ZnAlSb₂ (space group #122); r²SCAN+rVV10; interband ε2 (0.5 eV) 20; interband ε2 (0.75 eV) 15; interband ε2 (1 eV) 12; interband ε2 (1.25 eV) 5.8; interband ε2 (1.5 eV) 3.7; interband ε2 (2 eV) 1.5
K₄Zn₃PdF₁₂ (space group #229); r²SCAN; energy of formation -2.64 eV/atom
Nb₆NiGa (space group #200); r²SCAN; magnetisation 0.16 T; spin polarisation at Fermi level 6 %
TaWIr2 (space group Pmmm); r²SCAN; calculated band gap with spin-orbit coupling 0.00 eV
Ca₂GaF₇ (space group #62); r²SCAN; distance to the next valence band 0.00 eV
Sr₃(SeO₃)₂Cl₂ (space group #5); r²SCAN; r2SCAN gap without the coupling 4.70 eV
Y6IrAg5 (space group Cmmm); r²SCAN (remark: metallic, and in good metals electrons carry most of the heat); bulk over shear modulus 2.68; longitudinal sound speed 3.95 km/s; transverse sound speed 1.97 km/s; mean sound speed 2.21 km/s; Debye temperature 231 K; minimum lattice thermal conductivity 0.54 W/(m K)
CrPt₂ (space group #139); r²SCAN; net moment 0.00 μB/atom